When the CH$_3$OH adsorbate on the Al/Ru-terminated RuAl(110) facet is calculated with RPBE//rev-vdW-DF2 (remark: the same calculation in rev-vdW-DF2 missed its lab check), the chemisorption or physisorption energy (negative if bound) is -0.16 eV and the reaction energy to form it from the gases CH$_4$, H$_2$O and H$_2$ is 1.13 eV.